{"formula": "tetragonal NiNbO₄", "sg": "#109", "xc": "DFT-PBEsol", "lattice constant a [Å]": 6.558, "c-axis length [Å]": 5.817, "ρ_calc [g/cm3]": 5.725, "average distance from each atom to its closest neighbor [Å]": 1.914, "separation of the closest pair of atoms [Å]": 1.905}
{"formula": "trigonal Tl₂TcF₆", "sg": "#164", "case": "Hg_Tl, substituted fraction x = 1/6", "xc": "DFT-r2SCAN", "lattice constant a [Å]": 6.035, "c-axis length [Å]": 4.821, "average distance from the dopant site to its 12 nearest neighbors [Å]": 3.146, "ΔV/V (per-atom volumes) [%]": 4.351}
{"formula": "ilmenite-type ZnTiO3", "sg": "R-3", "case": "Se substituting for Ti, 1 in 8", "xc": "DFT-r2SCAN", "lattice constant a [Å]": 5.092, "c-axis length [Å]": 14.04, "average distance from the dopant site to its 6 nearest neighbors [Å]": 2.108, "ΔV/V (per-atom volumes) [%]": 1.473}
{"formula": "Sc₂ZrZn", "case": "thin film exposing the (110) face, approximately 9 Å thick, indexed in the unit cell of the ordered structure", "xc": "DFT-PBEsol", "lattice constant a [Å]": 4.521, "b lattice parameter [Å]": 7.952, "average distance from each atom to its closest neighbor [Å]": 2.839, "thickness excluding van der Waals radii [Å]": 6.767}